First-principles data

Task: estimate the r2SCAN+rVV10 result for a C atom (in C6H18HfMgN3O; bonded to 3 H and N; one of 6 alike) of the adsorbed product of the step Mg-O-H* + Hf(NMe2)4 → Mg-O-Hf(NMe2)3* + HNMe2 (earlier: MgCp2 binds at O-H and loses Cp as CpH, then H2O replaces the grafted group's Cp with OH, releasing CpH) on OH-terminated α-cristobalite SiO₂(101) bearing 4.9 single Si–OH groups per square nanometer (adsorbed at a surface density of 0.61 × 10¹⁴ per cm²) (remark: the product may have lower forms).
Answer: minimum bond distance r_min(C–H) 1.09 angstrom, distance from C to its farthest bonded H neighbor 1.10 angstrom, bonded C–N distance 1.45 angstrom and vertical distance above the highest heavy atom of the adsorbate-free surface 6.0 angstrom

Task: estimate the PBEsol + non-self-consistent spin-orbit coupling on rescaled r2SCAN geometries result for Ag in Fm-3m (remark: not checked against measurements).
Answer: ballistic conductance per cross-sectional area of the bulk crystal for [011] transport at room temperature 0.925 ×10¹⁵ S/m²